DFT results

Task: estimate the r2SCAN result for WC (P-6m2) (WC-type structure, in compression along [0001], other stresses relaxed).
Answer: W-C bond length (most elongated or least shortened bond) under a compressive strain of 0% 2.199 angstrom, W-C bond length (most elongated or least shortened bond) under a compressive strain of 0.8% 2.194 angstrom, W-C bond length (most elongated or least shortened bond) under a compressive strain of 2% 2.186 angstrom, W-C bond length (most elongated or least shortened bond) under a compressive strain of 4% 2.173 angstrom, W-C bond length (most elongated or least shortened bond) under a compressive strain of 6% 2.162 angstrom and W-C bond length (most elongated or least shortened bond) under a compressive strain of 8% 2.151 angstrom